Computed values

According to transition-state theory on r2SCAN+rVV10, the reaction [C3H4F3S]* + Ru(EtCp)2 → EtCp* + [C3H4F3S]Ru(EtCp) (Ru(EtCp)2 = bis(ethylcyclopentadienyl)ruthenium) at a full inhibitor layer of CF3C2H4SH (bound by CF3C2H4SH → C3H4SF3* + ½ H2; 5.7 per nm²) on bare Ru(0001) (1.57 nm² cell, gas at 10 Pa) (remark: not checked against measurements; an inhibitor lifts off the surface, over an unknown barrier; from a constrained structure, not a true saddle; includes a rearrangement of the surface; its electronic state is in doubt; the top may be a constrained point on the way into the layer; with estimated vibrations) has a log10 of the prefactor of the reaction from the adsorbed state in s⁻¹ at 250 °C of 12.8 and a log k (base 10, k in s⁻¹) for the surface reaction from the adsorbed state at 250 °C of -53.2.

At the transition-state theory on r2SCAN+rVV10 level, the reaction CCTBA → Co2(CO)6* + C6H10* (CCTBA = dicobalt hexacarbonyl tert-butylacetylene) at a full inhibitor layer of aniline (bound by aniline → C6H6N* + ½ H2; 4.5 per nm²), less one molecule per cell, on clean (100) surface of TiN (10 Pa gas pressure, 1.78 nm² cell) (remark: not checked against measurements; from a constrained structure, not a true saddle; its electronic state is in doubt; the inhibitors move aside, over an unknown barrier; with estimated vibrations) shows a log10 of the prefactor of the reaction from the adsorbed state in s⁻¹ at 250 °C of 12.9 and a log k (base 10, k in s⁻¹) for the surface reaction from the adsorbed state at 250 °C of -36.6.

According to transition-state theory on r2SCAN+rVV10, the reaction [C4H10O3Si]H* + HfCl4 → [C4H10O3Si]HfCl3* + HCl at a full inhibitor layer of butyltrihydroxysilane (bound by Si(nBu)(OH)3 + OH* → SiC4H11O3* + H2O; 4.2 per nm²) on a-HfO2 (6.7 OH/nm²) (10 Pa gas pressure, 1.19 nm² cell) (remark: not checked against measurements; from a constrained structure, not a true saddle; one patch of a glass that a learned potential made; the products lie above the transition state; the reference layer relaxed to a lower form; with estimated vibrations) has a log10 of the prefactor of the reaction from the adsorbed state in s⁻¹ at 250 °C of 11.4, a log k (base 10, k in s⁻¹) for the surface reaction from the adsorbed state at 250 °C of 6.4 and a log10 γ (γ = reaction probability per collision) at 250 °C of -5.9.

At the transition-state theory on r2SCAN+rVV10 level, the reaction [C3H4F3S]* + MoCl5 → Cl* + [C3H4F3S]MoCl4 at a full inhibitor layer of CF3C2H4SH (bound by CF3C2H4SH → C3H4SF3* + ½ H2; 6.1 per nm²) on W(110) (clean surface) (10 Pa gas pressure, 1.48 nm² cell) (remark: not checked against measurements; from a constrained structure, not a true saddle; the top may be a constrained point on the way into the layer; with estimated vibrations) shows a log10 of the prefactor of the reaction from the adsorbed state in s⁻¹ at 400 °C of 11.8 and a log k (base 10, k in s⁻¹) for the surface reaction from the adsorbed state at 400 °C of -27.2.

At the transition-state theory on r2SCAN+rVV10 level, the reaction Mo(CO)6 → Mo(CO)6* (between the inhibitors) at a full inhibitor layer of pyridine (bound by pyridine → C5H4N* + ½ H2; 4.6 per nm²), less one molecule per cell, on bare Mo(110) (1.54 nm² cell, gas at 10 Pa) (remark: not checked against measurements; from a constrained structure, not a true saddle; the top may be a constrained point on the way into the layer; with estimated vibrations) shows a log10 of the prefactor of the reaction from the adsorbed state in s⁻¹ at 250 °C of 9.4 and a log k (base 10, k in s⁻¹) for the surface reaction from the adsorbed state at 250 °C of 11.3.

According to transition-state theory on r2SCAN+rVV10, the reaction [C4H12NSi]* + RuCpEt(CO)2 → [C4H12NSi]Ru(C5H5)Et(CO)* + CO (RuCpEt(CO)2 = dicarbonyl(cyclopentadienyl)(ethyl)ruthenium) at a full inhibitor layer of bis(dimethylamino)dimethylsilane (bound by SiMe2(NMe2)2 + H* → SiC4H12N* + C2H7N; 2.1 per nm²) on amorphous SiO2 with 4.1 OH per nm² (1.45 nm² cell, gas at 10 Pa) (remark: not checked against measurements; from a constrained structure, not a true saddle; one patch of a glass that a learned potential made; the slab has a lower form; with estimated vibrations) has a log10 of the prefactor of the reaction from the adsorbed state in s⁻¹ at 250 °C of 12.8 and a log k (base 10, k in s⁻¹) for the surface reaction from the adsorbed state at 250 °C of -11.4.

At the transition-state theory on r2SCAN+rVV10 level, the reaction Ta(NtBu)(NMe2)3 → C10H26N4Ta* + H* (by C-H scission; Ta(NtBu)(NMe2)3 = (tert-butylimido)tris(dimethylamido)tantalum) at a full inhibitor layer of aniline (bound by aniline → C6H6N* + ½ H2; 5.4 per nm²) on Cu(111) (clean surface) (10 Pa gas pressure, 1.48 nm² cell) (remark: not checked against measurements; a surface atom is drawn up, over an unknown barrier; from a constrained structure, not a true saddle; with estimated vibrations) shows a log10 of the prefactor of the reaction from the adsorbed state in s⁻¹ at 250 °C of 11.1 and a log k (base 10, k in s⁻¹) for the surface reaction from the adsorbed state at 250 °C of -19.7.

At the transition-state theory on r2SCAN+rVV10 level, the reaction Ru(tmm)(CO)3 → Ru(tmm)(CO)2* + CO (Ru(tmm)(CO)3 = tricarbonyl(trimethylenemethane)ruthenium) at a full inhibitor layer of ethanol (bound by EtOH + OH* → C2H5O* + H2O; 3.4 per nm²) on amorphous MoO3 surface bearing 4.1 OH groups per square nanometer, a model of the native oxide on Mo metal (10 Pa gas pressure, 1.46 nm² cell) (remark: not checked against measurements; from a constrained structure, not a true saddle; one patch of a glass that a learned potential made; with estimated vibrations) shows a log10 of the prefactor of the reaction from the adsorbed state in s⁻¹ at 250 °C of 14.0 and a log k (base 10, k in s⁻¹) for the surface reaction from the adsorbed state at 250 °C of -3.2.

According to transition-state theory on r2SCAN+rVV10, the reaction MoCl5 → MoCl4* + Cl* at a full inhibitor layer of butanethiol (bound by BuSH + OH* → C4H9S* + H2O; 3.8 per nm²), less one molecule per cell, on disordered RuO2 layer on Ru(0001), with 3.8 OH per nm² (a model of ruthenium's native oxide) (1.57 nm² cell, gas at 10 Pa) (remark: not checked against measurements; from a constrained structure, not a true saddle; its electronic state is in doubt; one patch of a glass that a learned potential made; the adsorbed precursor is ionized, so this holds only at about one per cell; the reference layer relaxed to a lower form; the top may be a constrained point on the way into the layer; with estimated vibrations) has a log10 of the prefactor of the reaction from the adsorbed state in s⁻¹ at 400 °C of 12.2 and a log k (base 10, k in s⁻¹) for the surface reaction from the adsorbed state at 400 °C of 10.3.

At the transition-state theory on r2SCAN+rVV10 level, the reaction Hf(NMe2)4 → Hf(NMe2)3* + NMe2* (Hf(NMe2)4 = tetrakis(dimethylamido)hafnium) at a full inhibitor layer of ethanol (bound by EtOH → C2H5O* + ½ H2; 7.8 per nm²) on bare TaN(100), cubic phase, distorted (10 Pa gas pressure, 1.54 nm² cell) (remark: not checked against measurements; a structure isn't fully relaxed; from a constrained structure, not a true saddle; its electronic state is in doubt; the ideal slab's distortion is peculiar to this cell; the inhibitors move aside, over an unknown barrier; with estimated vibrations) shows a log10 of the prefactor of the reaction from the adsorbed state in s⁻¹ at 250 °C of 8.4 and a log k (base 10, k in s⁻¹) for the surface reaction from the adsorbed state at 250 °C of -35.4.